Simulation summary

BaCuBiSe3 (P21/m) by DFT (r2SCAN) => atomic volume 28.3 A^3/atom
Cu3Au-type PtCu<sub>3</sub>, point defect Re<sub>Pt</sub>, 1 in 8 by DFT (r2SCAN) => unit-cell edge length a 3.681 Å, mean dopant–neighbour distance over the 12 closest atoms 2.587 Å, volumetric strain based on volume per atom -0.145 %
CsIBr2 (R-3m), (11-20) surface, 12.8 Å film by DFT-PBEsol => valence band maximum below the vacuum level 5.83 eV
SrAs<sub>2</sub>Se<sub>4</sub> (P1) by TM => E<sub>f</sub> -0.64 eV atom⁻¹